First-principles data

formula, symmetry, case, theory, average volume per atom [Å³ per atom]
Al2 Ga1 Sb3, P3m1, -, r2SCAN, 29
CaSc2ZrO6, R3, at 5 GPa, r2SCAN+D3(BJ), 12